Calculated properties

K2Ge2Se5 in P21/m
functional: HSE06
computed E_g (direct): 2.94 eV
computed band gap including spin-orbit coupling: 2.90 eV

monoclinic USn₂F₈ in C2/m, monoclinic
functional: r²SCAN+rVV10
enthalpy of formation: -3.1 eV per atom

orthorhombic LaCe₂CuN₄ in Cmcm, orthorhombic
functional: r²SCAN + SOC
energy separation of the spin-split valence bands: 0.00 meV
spin-splitting parameter α of the valence band: 0.00 eV Å
conduction-band spin splitting Δ_c: 0.00 meV
conduction band spin splitting parameter α_c: 0.00 eV Å

tetragonal CuAg₃Au₄ in I4/mmm, tetragonal
functional: r²SCAN
spectral position of the reflectivity minimum: 440 nm
reflectivity at the dip wavelength: 43 %

Cu2InSn2 in C2/c
functional: r²SCAN
ρλ along the worst axis: 17.3 ×10⁻¹⁶ Ω m²

orthorhombic YHf₂Sn in Cmcm, orthorhombic
functional: r²SCAN
average Bader charge of Y: 1.59 e
average Bader charge of Sn: -2.10 e

monoclinic Ca₂Ir₂InSn₃ in Cm, monoclinic, 193Ir Mössbauer spectroscopy
functional: r²SCAN
⟨δ⟩ relative to Ir metal: -0.06 mm/s

monoclinic KTiPSe₅ in C2/m, monoclinic
functional: r²SCAN+rVV10
enthalpy of formation: -0.9 eV per atom

trigonal NaBiMnF₆ in P3̄1c, trigonal
functional: r²SCAN+U shifted to the HSE06 gap
refractive index extrapolated to infinite wavelength: 1.59
ε_∞: 2.54
n(589 nm): 1.62
long-wavelength Δn: 0.002
birefringence at a wavelength of 589 nm: 0.001
V-number: 37

monoclinic Cs₂Cu₂PaSe₄ in C2/m, monoclinic
functional: r²SCAN+rVV10
effective mass of electrons at an angle of 5° to the crystallographic c axis: 0.73 m0
electron effective mass m_e* along the b direction: 1.3 m0
m_e* at 5° from the (100) plane normal: 9.0 m0

Ba6As3P in P21/c
functional: r²SCAN+rVV10
electron occupation of the 5p subshell per barium atom: 6.0
VBM-referenced center of mass of the occupied Ba 5p partial DOS: -13.08 eV
electron occupation of the 4s subshell per arsenic atom: 1.8
VBM-referenced center of mass of the occupied As 4s partial DOS: -8.67 eV
electron occupation of the 4p subshell per arsenic atom: 4.9
VBM-referenced center of mass of the occupied As 4p partial DOS: -0.71 eV

monoclinic AgZn₃F₈ in Cm, monoclinic
functional: r²SCAN
first-neighbor distance r(Zn–F): 1.94 Å
first-neighbor distance r(Ag–F): 2.02 Å